Simulation summary

Q: What does DFT-r2SCAN give for an O atom (bonded to 1 Ga and 3 Zn; 3.98 Å from the defect) at an O vacancy holding one H (charge -1; as H on metal; the missing O was bonded to 1 Ga and 2 Zn; nearest metals Ga at 1.8 Å, Zn at 2.0 Å, Zn at 2.6 Å, Zn at 3.2 Å and Zn at 3.7 Å) in amorphous InGaZnO_x (In/Ga/Zn molar ratio 1/1/2) (remark: not checked against measurements; a learned potential made the glass; it may ionize in a larger cell; metals trap two of the electrons, and in HSE06 such forms are almost never as stable as charge +1; includes a lasting rearrangement of the glass; without the cell's charged background, about 0.2 eV higher per unit of positive charge; with the core hole its sign may differ)?
A: The initial-state O 1s binding energy relative to the average for oxygen in the defect-free film is 0.46 eV and the initial-state O 1s core-level binding energy shift relative to the same atom in the defect-free structure is 0.04 eV.

Q: What does r2SCAN + Landauer transport give for Mn at the Σ5 (310)[001] symmetric tilt grain boundary in fcc Cu (replacing Cu, 1.24 solute atoms per nm²) (remark: this method missed its lab check on pure metals' clean boundaries; the functionals differ widely on the added resistance; what a magnetic solute adds depends strongly on the functional; may not be converged)?
A: The spin-up resistance-area product is 0.295 fΩ m² and the AR_↓ is 0.360 fΩ m².

Task: estimate the B2GP-PLYP-D3(BJ)//ωB97X-D3(BJ) result for gaseous VCl4 (name: vanadium tetrachloride) (remark: not checked against measurements).
Answer: IE_v 8.36 eV, IE_ad 8.42 eV, VEA 3.22 eV, EA (adiabatic) 3.73 eV and vertical detachment energy (VDE) of the anion 4.06 eV

Task: estimate the scalar-relativistic Hartree-Fock result for an isolated pair of neutral Ti and Tl atoms (lowest electronic state found, relative to the separate atoms) (remark: not checked against measurements).
Answer: potential energy of interaction with the atoms 0.7 Å apart 762.0 eV, potential energy of interaction with the atoms 0.8 Å apart 456.4 eV and potential energy of interaction with the atoms 0.9 Å apart 286.0 eV

Task: estimate the transition-state theory on rev-vdW-DF2//r2SCAN+rVV10 result for the reaction O-H* + Hf(NMe2)4 → O-Hf(NMe2)3* + HNMe2 (Hf(NMe2)4 = tetrakis(dimethylamido)hafnium) at a full inhibitor layer of butylphosphonic acid (bound by BuPO3H2 + OH* → PC4H10O3* + H2O; 5.4 per nm²), less one molecule per cell, on amorphous Al₂O₃ with 7.2 OH/nm² (surface cell area 1.11 nm², p = 10 Pa) (remark: not checked against measurements; from a constrained structure, not a true saddle; one patch of a glass that a learned potential made; the final products' energy is unknown; the reference layer relaxed to a lower form; the slab has a lower form; with estimated vibrations).
Answer: log₁₀ of the net reaction rate per surface site (s⁻¹) at 150 °C, side reactions ignored -70.9, log₁₀ of the net reaction rate per surface site (s⁻¹) at 250 °C, side reactions ignored -58.4 and log₁₀ of the net reaction rate per surface site (s⁻¹) at 350 °C, side reactions ignored -49.9

Task: estimate the rev-vdW-DF2//r2SCAN+rVV10 result for the ligand transfer F* + SiHCl(CH3)2 → Cl* + SiHF(CH3)2, which hands Cl to a top Ga atom (originally bonded to 5 F) on GaF3(01-12) at its fivefold site (2.01 nm² cell) (remark: not checked against measurements; the ligand ends on another atom).
Answer: net reaction energy including product desorption, relative to the separated reactants -0.60 eV and E_des of the gaseous product 0.54 eV

Task: estimate the DD-r2SCAN result for a Si monovacancy (V_Si) in alpha-quartz SiO₂ (P3₂21, trigonal) (μ_tot(q = -1) = 1 μB, μ_tot(q = -2) = 0 μB, q = -2 in a metastable atomic configuration) (remark: one charge is never the lowest (negative U); one vibration describes it poorly; such barriers missed their lab check, and real ones can be far lower).
Answer: Marcus electron-capture barrier, q = -1 1.31 eV

Task: estimate the r2SCAN-D4//ωB97X-D3(BJ) result for the gas-phase dissociative ionization e⁻ + TiCl(OMe)2 → TiCl(OMe)⁺ + OCH3 + 2 e⁻ (remark: not checked against measurements).
Answer: E_th (thermochemical, 0 K) 11.62 eV

Q: What does DFT-r2SCAN give for an O atom (bonded to 2 In, 1 Ga and 1 Zn; 3.57 Å from the defect) at an O vacancy (charge 0; the missing O was bonded to 3 In and 1 Ga; nearest metals In at 1.8 Å, In at 2.0 Å, In at 2.2 Å, Ga at 2.4 Å and Ga at 3.3 Å) in am-InGaZnO₄ (remark: not checked against measurements; a learned potential made the glass; with the core hole its sign may differ)?
A: The initial-state O 1s binding energy relative to the average for oxygen in the defect-free film is -0.02 eV and the initial-state O 1s core-level binding energy shift relative to the same atom in the defect-free structure is -0.09 eV.

Task: estimate the DFT-r2SCAN result for Pca2₁ ZrO₂ with 6.25% Gd on cation sites, compensated by vacancies on 1.56% of O sites ((001) film with ε_xx = ε_yy = -3% in the film plane, one Zr₃₀Gd₂O₆₃ SQS supercell, all polar units switched together via the tetragonal phase) (remark: the same calculation in r2SCAN+rVV10 missed its lab check; real films switch at far lower fields).
Answer: E_c,int from the path's maximum slope, forward direction 8.4 MV/cm and intrinsic coercive field from the maximum slope of the switching path, backward 5.6 MV/cm

Q: What does r2SCAN+rVV10 give for SnS-structured SnS in the monolayer limit (relaxed from an initially polar configuration at a biaxial strain of -1%) (remark: not checked against measurements)?
A: The length of the shortest Sn–S bond at the 5-coordinated Sn site is 2.57 Å and the maximum Sn-S distance for Sn with 5 neighbors is 3.25 Å.

Q: What does HSE06-D3(BJ)//r2SCAN+rVV10 give for the 2×1 reconstruction of the Si₀.₅Ge₀.₅ (100) surface terminated with one hydrogen per dimerized atom (1.22 nm² periodic slab model) (remark: one random arrangement of the alloy)?
A: The vacuum-aligned highest occupied level of the slab is -5.27 eV and the conduction-band edge of the slab with respect to the vacuum level is -3.20 eV.

Q: What does DFT-HSE06 give for a vacant Si site near the interface between a pseudomorphic Si₀.₇₅Ge₀.₂₅ layer and its Si(001) substrate (3.4 Å from interface 1 into the Si, bonded to 4 Si atoms) (remark: one site in one model)?
A: The total spin magnetisation in charge state -2 is 0.00 Bohr magnetons and the R_min(Si-Si) across the vacancy (charge -2) is 2.63 Å.

Q: What does a collision-limit estimate on CCSD(T)//PBE0-D3(BJ) give for the gas-phase reaction Lu(OEt)3 → Lu(OEt)2 + OEt (remark: not checked against measurements)?
A: The log10 of the upper limit to the high-pressure-limit rate constant (s⁻¹) at 200 °C is -31.4, the log10 of the upper limit to the high-pressure-limit rate constant (s⁻¹) at 300 °C is -22.7 and the log10 of the upper limit to the high-pressure-limit rate constant (s⁻¹) at 400 °C is -16.6.

Q: What does rev-vdW-DF2 give for atomic H on N-precovered Ru(0001) (5.9 N/nm²) (periodic surface cell of 1.02 square nanometres)?
A: The net Bader charge of the adsorbate is -0.21 e, the ΔΦ (after minus before adsorption) is 0.00 eV and the maximum harmonic vibrational wavenumber of the adsorbate is 1182 cm^-1.

Q: What does detailed balance with unit sticking on RPBE//rev-vdW-DF2 give for SiF₂ on CsCl-structured RuSi(110), mixed Ru/Si termination (remark: the same calculation in rev-vdW-DF2 missed its lab check on binding energies)?
A: The log10 k_des (s⁻¹) at 200 °C is -1.8, the log10 k_des (s⁻¹) at 300 °C is 1.4 and the log10 k_des (s⁻¹) at 400 °C is 3.6.